Within r2SCAN, sulvanite-type Cu3TaTe4 is found to have a density ρ of 6.91 g/cm³, a formation energy with respect to competing phases of -91 meV per atom and an E_coh of 3.92 eV per atom.

Mg2PtSi (P6_3/mmc, hexagonal) (gap: HSE06) was studied in an index that was given by hand (remark: with an index that was given by hand), where its mask-induced best-focus difference between two pitches equals 12.5 nm, its absorber thickness for OD = 3 at λ = 193 nm equals 63 nm, its image contrast of the mask's dense lines equals 93.5 %, its film RI at 193 nm equals 1.08 and its extinction coefficient k of the film at 193 nm equals 1.79.

Ca3AlN3 (0 0 1) (P2_1/c, monoclinic) was studied in r2SCAN, where its surface energy equals 1.1 J/m2.

Within Boltzmann equation in r2SCAN+rVV10, CdIn4Sb4S (R3m, rhombohedral) (remark: without scattering by electrons) is found to have a κL,max/κL,min at 300 K (r2SCAN, BTE) of 1.13, a 300 K lattice thermal conductivity (LTC) in the lowest-κ direction from r2SCAN Boltzmann transport calculations of 4.87 W/mK and a direction-averaged lattice thermal conductivity κL at 300 K from dispersion-corrected r2SCAN of 5.28 W/mK.

Within r2SCAN with the gap of HSE06, with independent particles, Y2Mn2O7 (Fd-3m) is found to have an extinction coefficient k of the film at 193 nm of 1.07 and a film RI at 193 nm of 1.64.

Rb2CrO3 (Cmce, orthorhombic) was studied in HSE06, where its calculated VBM–CBM gap equals 3.3 eV.

LiNbF6 (R-3, rhombohedral) was studied in r2SCAN, where its net spin moment equals 0.0 Bohr magnetons per atom.

Ti4NiBi2 (1 1 0) (I4/mcm, tetragonal) was studied in r2SCAN+rVV10, where its surface energy equals 1.0 J/m2.

Within Boltzmann transport at a constant relaxation time (r2SCAN's bands fitted to HSE06's, with spin-orbit coupling), chalcopyrite CuBS2 (temperature: 900, bands: hse06, doping: 20) is found to have a thermopower at 900 K for electron doping of 10²⁰ cm⁻³ within the constant scattering time approximation of -170 μV K⁻¹, an n-type conductivity mass at 900 K and a doping level of 10²⁰ cm⁻³ of 0.46 m_0, a complexity factor (n-type, 10²⁰ carriers/cm³, 900 K) of 1.2, a power factor S²σ at optimal electron doping at 900 K for a relaxation time of 10 fs of 47.8 μW/(cm K²), a (S²σ)_max for electron doping along the highest-PF axis (CRTA, τ = 10 fs, T = 900 K) of 59.5 μW/(cm K²) and an n-type PF_best/PF_worst at 900 K and the optimal doping for the best axis of 1.4.

Sc3SiSe2 (C2/c) was studied in r2SCAN with the coupling to phonons, where its electronic heat capacity coefficient calculated with r2SCAN, after any correction for spin-orbit interaction equals 5.54 mJ/(mol K²).

Within PBEsol with the coupling to phonons, Sc2Ru12P7 (P-6, hexagonal) is found to have a Sommerfeld coefficient of 42.85 mJ/(mol K²).

ZrGeO4 (I41/a) was studied in r2SCANh, where its calculated VBM–CBM gap equals 5.6 eV.